First-principles data

Crystal; Symmetry; Theory; Remark; Formation enthalpy [eV per atom]
LuAuF6; R-3; r²SCAN; doubtful: it relaxed to a cell whose proportions differ from the given one's by over 8%; -2.5
YAg3P; P4mm; PET-OMat-S (machine-learned potential); -; -0.4
TiNb2Ru2N5; P3m1; GGA-PBEsol; -; -0.5
Sr2NiP; Amm2; GGA-PBEsol; -; -0.6
AuInAg2; P4/mmm; r²SCAN; -; 0.0
MgSrNF; R3m; RPA@r2SCAN; -; -1.8
HfTa2Nb3N6; P-6m2; PET-OMat-S (machine-learned potential); -; -1.2
Sc4In2AsTe; Cmmm; r²SCAN; -; -0.8